formula & space group & theory & lowest q = 0 optical phonon frequency ν_opt (minus sign if imaginary) [1/cm] \\
\hline
AlHfBi & P4/nmm & PBEsol & 55.89 \\
In₂Ca₂Se₅ & P3̄m1, trigonal & PET-MAD-S 1.6+D3(BJ) (machine-learned potential) & 23.50 \\